Q: What does GGA-PBEsol give for L12 Ni3Mn in Pm-3m (+2% uniaxial strain parallel to [001]) (remark: without LO-TO splitting)?
A: The top optical phonon is 299 cm⁻¹.

Q: What does LDA give for K2ScSbTe4 in P2/m?
A: The mean electron mass is 0.20 electron masses.

Q: What does rVV10 give for TeAsBr in P3m1?
A: The lowest optical phonon at the zone centre (negative if imaginary) is 72.44 cm⁻¹.

Task: estimate the HISS result for ordered Mg0.25Hg0.75Se0.25Te0.75 in R3m (-0.8% biaxial strain parallel to (0001)).
Answer: calculated smallest direct gap 0.487 eV, energy relative to the unstrained cell 1.097 meV/atom and mean in-plane stress, positive in tension -0.676 GPa

Q: What does r²SCAN give for Ag2Sb in Fm-3m?
A: The density is 8.044 g/cm³, the mean distance to the nearest neighbour is 2.828 Å, the lattice constant a is 6.532 Å and the mean distance from the Ag site to its 4 nearest neighbours is 2.828 Å.

Q: What does SevenNet-l3i5 (machine-learned potential) give for ordered PbCdS0.5Se1.5 in R3m?
A: The energy of formation is -0.51 eV per atom.

Task: estimate the r²SCAN result for ZrYBa2O6 in C2/m (+2.4% biaxial strain parallel to (001)).
Answer: lattice constant a 10.77 Å, lattice constant b 6.215 Å, lattice constant c 6.079 Å, density 5.595 g/cm³, mean distance to the nearest neighbour 2.252 Å and shortest distance from Zr to its first shell of neighbours 2.108 Å

Q: What does r²SCAN give for Zn4W2TiSc5 in I4mm?
A: The volume is 18.1 Å³ per atom.